Calculated properties

| Compound | Symmetry | System | Method | Remark | Result |
|---|---|---|---|---|---|
| Ag4GeSb3Te8 | R-3m | neutral Ag vacancy (site 2 of 2), 32-atom cell | r²SCAN | - | density of states within about 0.4 eV of the Fermi energy 0.326 states/eV per atom |
| HfTiSe3Te | P3m1, trigonal | Bi substituting for Te (Bi_Te), 1 out of 4 | HSE06+D3(BJ) | - | density of states within about 0.4 eV of the Fermi energy 0.287 states/eV per atom |
| MgLa4N | P-1, triclinic | C substituting for N (C_N), 1 out of 6 | r²SCAN | - | density of states within about 0.4 eV of the Fermi energy 0.999 states/eV per atom |
| La2Pt2Ge3 | P21/m | - | HISS | - | density of states within about 0.4 eV of the Fermi energy 0.287 states/eV per atom |
| Pt5S4Se6 | P3m1, trigonal | neutral antisite Se on the Pt sublattice (Se_Pt) (site 2 of 5), supercell of 60 atoms | rVV10 | - | density of states within about 0.4 eV of the Fermi energy 0.234 states/eV per atom |
| damiaoite (PtIn2) | - | Pd substituting for In (Pd_In), 1 out of 16 | HSE06 | doubtful | density of states within about 0.4 eV of the Fermi energy 0.295 states/eV per atom |
| anti-CdI2-type Ti2O | P-3m1 | F substituting for O, 1 in 9 | HSE06 | - | density of states within about 0.4 eV of the Fermi energy 0.289 states/eV per atom |
| parkerite-type Ni3Bi2Se2 | - | Pt substituting for Ni (Pt_Ni) (site 1 of 3), 1 out of 12 | AM05 | - | density of states within about 0.4 eV of the Fermi energy 0.385 states/eV per atom |
| Mg3Al13 | Amm2, orthorhombic | - | GGA-PBEsol | - | density of states within about 0.4 eV of the Fermi energy 0.360 states/eV per atom |
| La4Ge2As | I-42d, tetragonal | - | GGA-PBEsol | - | density of states within about 0.4 eV of the Fermi energy 0.704 states/eV per atom |
| FePtTe4 | P2/m, monoclinic | - | r²SCAN | - | density of states within about 0.4 eV of the Fermi energy 0.408 states/eV per atom; spin polarization near the Fermi level -26.68 %; largest local spin magnetic moment μ_spin 1.344 Bohr magnetons |
| Co2HfSi2 | I4/mmm, tetragonal | - | LAK | - | density of states within about 0.4 eV of the Fermi energy 0.425 states/eV per atom |
| FeNi2S4 | I4_1/amd, tetragonal | - | AM05 | - | density of states within about 0.4 eV of the Fermi energy 0.546 states/eV per atom |
| V5Al4 | I4/mmm | - | r²SCAN+SOC | - | density of states within about 0.4 eV of the Fermi energy 0.599 states/eV per atom |
| Ca2Cu3Ga | P63/mmc | - | GGA-PBEsol | - | density of states within about 0.4 eV of the Fermi energy 0.470 states/eV per atom |
| ScRu3Sn2 | P-3m1, trigonal | - | GGA-PBEsol | - | density of states within about 0.4 eV of the Fermi energy 0.504 states/eV per atom; polycrystalline shear modulus in the Voigt-Reuss-Hill approximation 101.0 GPa; VRH Young's modulus 258.0 GPa; elastic tensor component C11 329.8 GPa; elastic tensor component C12 128.2 GPa; elastic tensor component C13 122.5 GPa |
| Mg3Ru2Ga3 | P-62m | neutral Ru vacancy, 24-atom cell | r²SCAN | - | density of states within about 0.4 eV of the Fermi energy 0.421 states/eV per atom |
| Ni4In3Bi3 | Pm, monoclinic | - | GGA-PBEsol | - | density of states within about 0.4 eV of the Fermi energy 0.594 states/eV per atom; polycrystalline shear modulus in the Voigt-Reuss-Hill approximation 21.42 GPa; VRH Young's modulus 59.12 GPa; Voigt-Reuss-Hill Poisson ratio ν_VRH 0.380 |
| TaVAl | Imma, orthorhombic | neutral antisite Ta on the vanadium sublattice (Ta_V), supercell of 36 atoms | r²SCAN | - | density of states within about 0.4 eV of the Fermi energy 0.739 states/eV per atom |
| HfTiSe2Te2 | P3m1, trigonal | As substituting for Te (As_Te) (site 1 of 4), 1 out of 12 | r²SCAN+D3(BJ)-ATM | - | density of states within about 0.4 eV of the Fermi energy 0.315 states/eV per atom |
| BaPd6Sb4 | P-6m2 | neutral Sb vacancy (6-fold site), 33-atom cell | GGA-PBEsol | - | density of states within about 0.4 eV of the Fermi energy 0.487 states/eV per atom |
| Nb4NiPt3Si8 | I-42m | - | SOGGA | - | density of states within about 0.4 eV of the Fermi energy 0.476 states/eV per atom; alloy formation enthalpy from the P4/nmm parent compounds NbNiSi2 and NbPtSi2 -4.808 meV/atom |
| HfTi2N4 | Cmcm, orthorhombic | neutral He at an interstitial site (He_i), supercell of 42 atoms | HSEsol | - | density of states within about 0.4 eV of the Fermi energy 0.032 states/eV per atom |
| Ca6Ag16N | Im-3m, cubic | - | HSE06 | - | density of states within about 0.4 eV of the Fermi energy 0.311 states/eV per atom |
| Zr5Pb3 | P6_3/mcm, hexagonal | Hf substituting for Zr (Hf_Zr) (8-fold site), dopant: Hf, 5% | r²SCAN | - | density of states within about 0.4 eV of the Fermi energy 0.642 states/eV per atom |
| Pt8CuAg | P4/m, tetragonal | - | r²SCAN | - | density of states within about 0.4 eV of the Fermi energy 1.054 states/eV per atom; polycrystalline shear modulus in the Voigt-Reuss-Hill approximation 57.93 GPa; VRH Young's modulus 160.7 GPa; alloy formation enthalpy from the I4/m parent compounds Pt4Cu and Pt4Ag 0.041 meV/atom; Voigt-Reuss-Hill Poisson ratio ν_VRH 0.387; longitudinal wave velocity of the polycrystalline aggregate 4.066 km/s |
| CrPt2Al | P4/mmm, tetragonal | Ga substituting for Al (Ga_Al), dopant: Ga, 25% | GGA-PBEsol | - | density of states within about 0.4 eV of the Fermi energy 0.598 states/eV per atom; spin polarization near the Fermi level 41.05 %; total spin magnetic moment of the cell 14.23 Bohr magnetons; largest local spin magnetic moment μ_spin 3.125 Bohr magnetons |
| MgTi4S8 | R-3m, rhombohedral | - | r²SCAN | - | density of states within about 0.4 eV of the Fermi energy 0.497 states/eV per atom |
| Mo2Re2S5Te3 | Pm, monoclinic | Cl substituting for S (Cl_S) (site 4 of 5), 1 out of 10 | rVV10 | - | density of states within about 0.4 eV of the Fermi energy 0.405 states/eV per atom |
| MgScSe2 | P-3m1, trigonal | neutral native Se interstitial (Se_i), supercell of 36 atoms | r²SCAN | - | density of states within about 0.4 eV of the Fermi energy 0.263 states/eV per atom |
| In4Al2N5As | Cm, monoclinic | neutral vacant N site (Va_N) (next to 4 In), supercell of 36 atoms | LDA | - | density of states within about 0.4 eV of the Fermi energy 0.160 states/eV per atom |
| Zr3V3C | Fd-3m, cubic | Bi substituting for vanadium (Bi_V) (site 2 of 2), 1 out of 12 | HSE06 | - | density of states within about 0.4 eV of the Fermi energy 0.760 states/eV per atom |